According to HISS, a neutral vacant selenium site (site 1 of 2) in ordered Hg₀.₃₇₅Zn₀.₆₂₅S₀.₇₅Se₀.₂₅ (#156) (48-atom simulation cell) has a calculated largest gap near EF of 1.592 eV and a calculated energy gap between occupied and unoccupied states of 1.592 eV.